- a-Si3N4 with 4.3 NH2 sites/nm² and 4.3 NH sites/nm², band of the symmetric N-H stretch of hydrogen-bonded NH2 bonded to Si (one mode per cell) at the reacting site before the step N-H* + Hf(NMe2)4 → N-Hf(NMe2)3* + HNMe2, 1.2 nm² per periodic cell: r2SCAN+rVV10 (remark: one small patch, and a learned potential made the glass) ⟨d⟩ of the stretching bonds 1.008 Å, interatomic force constant along the bond axis, from the Cartesian Hessian 42.7 eV/Å², hydrogen-bonding distance r(H···N) 2.13 Å